## ZnO, Cu–vacancy complex (Cu_Zn–Vac_Zn), total spin moment of 2 μB in the -1 charge state and 1 μB in the -2 charge state, with a metastable structure in the -1 charge state
HISS + one-dimensional multiphonon theory with HSE06 coupling results
remark: other routes probably dominate; such values missed their lab check badly, and real capture can be far faster
σn(T = 300 K) for direct multiphonon capture of an electron at a defect of charge -1: 8.3e-22 cm²

## monoclinic HfO2 in P21/c, No. 14, Ca–F complex (Ca_Hf–F_O), charge 0, spin 1/2, on the O site with 3 Hf at a mean 2.08 Å, about C1 symmetry, nucleus: Hf with 7 O at 2.04 to 2.26 Å, 4.01 Å from the atom with the most spin
DD-PBE0 on HSE06 geometries results
remark: this charge is never the stable one
N↑ − N↓ in the atom's Voronoi cell: 0.006 electrons

## ScF3(100), fivefold site, ligand transfer F* + AlCl(CH3)2 → CH3* + AlFCl(CH3), which hands CH3 to a top Sc atom (originally bonded to 5 F; already with 1 CH3 in place of as many F), cell area 1.62 nm²
HSE06-D3(BJ)//r2SCAN+rVV10 results
remark: r2SCAN+rVV10 missed its lab check on barriers; a higher saddle may lie on the way; a lower path may exist; other bonds change too; the product has a lower form
effective activation energy Ea,eff (largest uphill climb from any state to a later one, desorption included): 3.96 eV

## the reaction SiH3Cl* → SiH2Cl* + H* on Ru/Si-terminated CsCl-type RuSi(110) precovered with 2.1 tmm per nm², 0.97 nm² cell, tmm: trimethylenemethane
optB88-vdW//rev-vdW-DF2 results
remark: the same calculation in rev-vdW-DF2 missed its lab check on clean surfaces' barriers; the clean surface's value is doubtful
coverage-induced shift of the transition-state energy from its clean-surface value, both relative to the gas phase: -0.16 eV

## hydroxylated hexagonal La2O3(0001), with 10.0 OH per nm², surface O atom (bonded to 2 La, and to Zr of the adsorbate; 0.2 Å below the adsorbate-free surface's top heavy atom; one of 2 alike) beside the adsorbed product of the step O-H* + O-Zr(NEtMe)3* → (O)2Zr(NEtMe)2* + HNEtMe (earlier: Zr(NEtMe)4 binds at O-H and loses NEtMe as HNEtMe), coverage 0.83 per nm²
r2SCAN on r2SCAN+rVV10 geometries results
remark: one of several forms of this termination; the surface is metastable, as it has a lower form; the product may have lower forms
Bader charge on O in the ground state: -1.31 e
range of initial-state O 1s core-level shifts among like atoms (max − min): 0.21 eV

## alpha-Al2O3 in R-3c, No. 167, interstitial F atom, charge state +1, free-carrier scattering neglected, defect concentration 1 × 10²⁰ cm⁻³, T = 300 K, RTA
PBEsol (partly with r2SCAN force constants) + T-matrix and Boltzmann transport results
remark: the same calculation in r2SCAN missed its lab check on dopants that give free carriers; the defect's scattering is probably a little low; may not be converged in the phonon mesh
frequency below which phonons carry 50% of the heat: 4.4 THz
phonon mean free path Λ corresponding to a normalized cumulative thermal conductivity of 50%: 42 nm

## P21/c monoclinic phase of HfO2 with Mg dopants on 3.12% of cation sites and Ta co-dopants on 6.25%, cell and ions relaxed to zero stress, single Hf29Ta2MgO64 SQS cell
hybrid DFT (HSE06) results
remark: not checked against measurements
average ion-clamped dielectric constant ε∞: 4.29

## amorphous SiO2 with 4.1 OH per nm², C atom (in a molecule with no bond to the surface; bonded to 3 H and C; one of 3 alike) of intact adsorbed tBuOH, coverage 0.69 per nm²
PBEsol ΔSCF on r2SCAN+rVV10 geometries results
remark: its lab check passed, but had no case like this; one small patch, and a learned potential made the glass; the surface is metastable, as it has a lower form
EB(C 1s) (adsorbate-free surface E_vac = 0, calibrated to one experimental line): 290.39 eV

## amorphous oxide of In and Ga in the atomic ratio 3:1, O atom (bonded to 3 In and 1 Ga; 3.26 Å from the defect) at an O vacancy (charge 0; the missing O was bonded to 4 In; nearest metals In at 1.8 Å, In at 2.0 Å, In at 2.4 Å, In at 2.6 Å and In at 3.3 Å)
LAK on r2SCAN geometries results
remark: such values missed their lab check; a learned potential made the glass; it may ionize in a larger cell
electric quadrupole coupling constant C_Q of the O-17 nucleus: 1.26 MHz

## low-density a-InGaZnO4 model with ρ = 4.75 g·cm⁻³, Zn atom (bonded to 4 O; 3.73 Å from the defect) at interstitial H (charge +1; as a hydroxyl; nearest metals Ga at 2.4 Å, Zn at 2.6 Å, In at 2.7 Å, Ga at 3.2 Å and Zn at 3.3 Å)
DFT (r2SCAN) results
remark: not checked against measurements; a learned potential made the glass; includes a lasting rearrangement of the glass; without the cell's charged background, about 0.2 eV higher per unit of positive charge; with the core hole its sign may differ
initial-state Zn 1s binding energy relative to the average for zinc in the defect-free film: -0.10 eV
initial-state ΔBE(Zn 1s) vs. the same atom without the defect: -0.21 eV

## F/H-terminated GaN(10-10) (one F per surface Ga, one H per surface N), etch step *Ga + *NH + HF(g) + NH3(g) → *Ga-F + *NH-H + NH3(g) (HF splitting its H-F bond over Ga and NH, with NH3 as the proton's relay), in-plane cell area of 0.99 nm²
HSE06-D3(BJ)//r2SCAN+rVV10 results
remark: the product has a lower form
calculated electronic band gap of the thin slab model at the end of the step, including surface states, with any evolved gas removed: 3.86 eV
slab HOMO energy vs. vacuum after reaction, with any gas-phase product removed: -8.99 eV
lowest unoccupied eigenvalue of the reacted slab, referenced to the vacuum level, with no gas-phase products present: -5.13 eV

## TiO2 in I41/amd, No. 141, anatase structure, uniaxial tension along [110], all other stress components relaxed
DFT (r2SCAN) results
elastic strain energy per atom under a tensile strain of 1%: 0.7 meV atom⁻¹
elastic strain energy per atom under a tensile strain of 2.5%: 4.1 meV atom⁻¹
elastic strain energy per atom under a tensile strain of 5%: 16.0 meV atom⁻¹